Formula; System; Functional; Remark; EIS relative to neutral site + H2O(g) [eV]; Final-state energy relative to the isolated neutral site and gas-phase H2O [eV]
a regular Si-O bond near the interface of orthorhombic HfO2(100) on amorphous SiO2; 0.6 Å into the amorphous SiO2 from interface 1, total charge 0, reaction: among the atoms of Si-O + H2O, a step that breaks Hf-O, Hf-O and O-H and forms Hf-O and O-H; r2SCAN+rVV10; "one path at one site in one model; not checked against measurements"; -1.29; 0.22